{"formula": "p(2×1)-O/Mo(110) (0.5 ML, threefold hollow)", "case": "surface Mo atom (bonded to O and 10 Mo, and to C of the adsorbate; 1.0 Å below the adsorbate-free surface's top heavy atom) beside intact adsorbed W(CO)6, adsorbate coverage of 0.89 per nm²", "xc": "RPBE ΔSCF on r²SCAN+rVV10 geometries", "remark": "its lab check passed, but had no case like this; at best metastable, as a reacted form is lower", "Fermi-referenced Mo 3d5/2 XPS binding energy calibrated to a single measured peak [eV]": 227.96, "XPS chemical shift of Mo 3d5/2 from the substrate component [eV]": 0.06}